Calculated properties

Within r2SCAN + SOC, MnN [P63/mmc] is found to have a MAE/V of 0.37 MJ/m³ and a magnetic anisotropy energy (MAE) of 0.043 meV per magnetic atom.
Within DFT (r2SCAN), Ni–Ti glass (59 at.% Ni and 41 at.% Ti) (remark: a learned potential made the glass; the density missed its lab check) is found to have a mean coordination by solid-angle shells of 12.280 and a mean bond length by solid-angle shells of 2.637 Å.
AgSO3 [P21/c] was studied in DFT (r2SCAN), where its electron effective mass including polaronic renormalisation equals 5.8 m_e.
Sc5AlSn3 [P63/mcm] was studied in DFT (r2SCAN) (remark: metallic, and in good metals electrons carry most of the heat), where its bulk modulus divided by modulus of rigidity equals 1.74, its longitudinal elastic wave velocity (vl) equals 5.16 km s⁻¹, its transverse sound velocity equals 2.94 km s⁻¹, its Debye sound velocity vD equals 3.27 km s⁻¹, its Debye temperature equals 347 K and its minimum lattice thermal conductivity κ_min equals 0.78 W/m-K.
Within DFT (r2SCAN), RbCuGaF6 [C2] is found to have a square root of the a-axis mean-square displacement of Ga at 298 K of 0.107 angstrom, an rms displacement u_rms of Ga along [010] at T = 298 K of 0.102 angstrom, a square root of the c-axis mean-square displacement (MSD) of Ga at 298 K of 0.132 angstrom, a square root of the a-axis mean-square displacement of F at 298 K of 0.143 angstrom, an rms displacement u_rms of F along [010] at T = 298 K of 0.141 angstrom and a square root of the c-axis mean-square displacement (MSD) of F at 298 K of 0.159 angstrom.
YPt2B [P6222] was studied in DFT (r2SCAN), where its lowest plasmon frequency equals 11.34 eV and its spectral width of the indefinite-permittivity range equals 0.00 eV.
Ba3ScTi2O9 [P-3m1] was studied in DFT (r2SCAN), where its magnon stiffness equals 653 meV Å² and its Aex equals 1.3 pJ/m.
Within DFT (r2SCAN), amorphous bismuth lanthanum oxide (La/(Bi+La) = 0.43) (remark: a learned potential made the glass) is found to have a DC dielectric constant of 22.803.